Substitutional molybdenum on the calcium site (Mo_Ca) in cubic CaF₂ (Fm3̄m) was studied in r2SCAN meta-GGA (remark: this charge state isn't settled), where its nearest-neighbour distance dNN of Mo (neighbour: F), charge -3 equals 2.55 angstrom and its off-centre displacement of the Mo atom at charge -3 equals 0.56 angstrom.

A molybdenum interstitial (Moᵢ) in alpha-AlF₃ was studied in r2SCAN meta-GGA, where its nearest-neighbour distance dNN of Mo (neighbour: F), charge -2 equals 1.99 angstrom.

A molybdenum interstitial (Moᵢ) in rutile MgF₂ was studied in HSE06 hybrid DFT (remark: this charge state isn't settled), where its nearest-neighbour distance dNN of Mo (neighbour: F), charge +4 equals 1.93 angstrom, its nearest-neighbour distance dNN of Mo (neighbour: F), charge +3 equals 2.00 angstrom, its nearest-neighbour distance dNN of Mo (neighbour: F), charge +2 equals 2.07 angstrom, its nearest-neighbour distance dNN of Mo (neighbour: F), charge +1 equals 2.16 angstrom, its nearest-neighbour distance dNN of Mo (neighbour: F), charge 0 equals 2.19 angstrom and its nearest-neighbour distance dNN of Mo (neighbour: F), charge -1 equals 2.28 angstrom.